DFT results

Compound  Space group  Case  Method  Remark  Result
Ge2Sc2Te5  R3m  at 1.5 GPa  rev-vdW-DF2  -  N(E) within ~0.2 eV of EF 0.210 states/eV per atom
β′-ZnAg  Pm-3m  shear strain of +1.5% between the [001] and [110] directions  PBEsol  -  N(E) within ~0.2 eV of EF 0.239 states/eV per atom; average Fermi velocity 14.19 10⁵ m/s; energy relative to the unstrained structure 0.381 meV/atom; shear stress component 0.768 GPa
CoSc3C4  Immm  +1% equibiaxial strain in (001)  PBE  -  N(E) within ~0.2 eV of EF 0.395 states/eV per atom; energy relative to the unstrained structure 2.607 meV/atom; mean in-plane stress σ∥ (positive = tensile) 3.865 GPa
TiNbGe2  Cmmm  +3.6% shear strain between [010] and [001]  LAK  -  N(E) within ~0.2 eV of EF 0.421 states/eV per atom
Sr2TiNbO6  P4/mmm  +1.5% biaxial strain in the (001) plane  LDA  -  N(E) within ~0.2 eV of EF 0.217 states/eV per atom
In2SbCl  R-3m  -  PBEsol  -  N(E) within ~0.2 eV of EF 0.485 states/eV per atom
cubic tantalum(IV) carbide  -  -  LDA  -  N(E) within ~0.2 eV of EF 0.310 states/eV per atom; average Fermi velocity 9.635 10⁵ m/s
C40 VSi2  P6422  -3% biaxial strain in the (10-10) plane  LDA  -  N(E) within ~0.2 eV of EF 0.529 states/eV per atom; energy relative to the unstrained structure 36.91 meV/atom; mean in-plane stress σ∥ (positive = tensile) -17.07 GPa
RuNiSi4  R-3m  at 8 GPa  PBEsol  -  N(E) within ~0.2 eV of EF 0.328 states/eV per atom
VTiTa2C4  C2/m  uniaxial [010] strain of -2.4%  optB86b-vdW  -  N(E) within ~0.2 eV of EF 0.402 states/eV per atom
NbTa3  Cmmm  -  PBE  -  N(E) within ~0.2 eV of EF 1.439 states/eV per atom; average Fermi velocity 4.458 10⁵ m/s
lutetium disilicide  P6/mmm  +1% equibiaxial strain in (0001)  r2SCAN  -  N(E) within ~0.2 eV of EF 0.529 states/eV per atom; average Fermi velocity 7.329 10⁵ m/s; energy relative to the unstrained structure 2.326 meV/atom; mean in-plane stress σ∥ (positive = tensile) 2.159 GPa
Al2O2Se  I4/mmm  -  rSCAN  -  N(E) within ~0.2 eV of EF 0.127 states/eV per atom
NbTaC2  R-3m  at 3 GPa  AM05  -  N(E) within ~0.2 eV of EF 0.330 states/eV per atom; average Fermi velocity 7.554 10⁵ m/s
HfCo2PdSi4  Pm  -  r2SCAN  -  N(E) within ~0.2 eV of EF 0.409 states/eV per atom
ScZnTlC2  P-4m2  at 20 GPa  LDA  doubtful  N(E) within ~0.2 eV of EF 0.073 states/eV per atom
eta-Sn4Au  Ccce  -  PBEsol  doubtful  N(E) within ~0.2 eV of EF 0.478 states/eV per atom
ReWSTe3  P3m1  -  optB88-vdW  -  N(E) within ~0.2 eV of EF 0.411 states/eV per atom
Ni4GeSi3  Pm  -  LDA  -  N(E) within ~0.2 eV of EF 0.252 states/eV per atom
TiMo3CN3  P3m1  +2.25% shear strain between [1-100] and [0001]  r2SCAN  -  N(E) within ~0.2 eV of EF 0.309 states/eV per atom; energy relative to the unstrained structure 3.729 meV/atom; shear stress component 5.266 GPa
GeSi2C2Sn  Imm2  at 9 GPa  PBEsol+D3(BJ)  -  N(E) within ~0.2 eV of EF 0.232 states/eV per atom
NiAs-type molybdenum mononitride  P63/mmc  uniaxial [0001] strain of +1%  LDA  -  N(E) within ~0.2 eV of EF 0.802 states/eV per atom; average Fermi velocity 3.616 10⁵ m/s
Sn3Si7  I-4m2  uniaxial [001] strain of -1.5%  optB88-vdW  -  N(E) within ~0.2 eV of EF 0.133 states/eV per atom
PtTiS2Se2  P-3m1  +3% equibiaxial strain in (0001)  GFN1-xTB (tight binding)  doubtful: it relaxed to a cell whose proportions differ from the given one's by over 8%  N(E) within ~0.2 eV of EF 0.825 states/eV per atom; energy relative to the unstrained structure 10.14 meV/atom; mean in-plane stress σ∥ (positive = tensile) 3.006 GPa